First-principles data

CrFe<sub>2</sub>Rh<sub>9</sub> (P4/mmm) was studied in r²SCAN, where its theoretical E<sub>gap</sub> equals 0.0 eV.
Within r²SCAN, B<sub>2</sub>Ru<sub>5</sub>Sc<sub>2</sub>Sn (P4/mbm) is found to have a theoretical E<sub>gap</sub> of 0.0 eV.
SrCaNp2O8 (P2/c) was studied in r²SCAN, where its theoretical E<sub>gap</sub> equals 1.2 eV.
AuMg<sub>4</sub> (I4/m) was studied in r²SCAN, where its theoretical E<sub>gap</sub> equals 0.0 eV.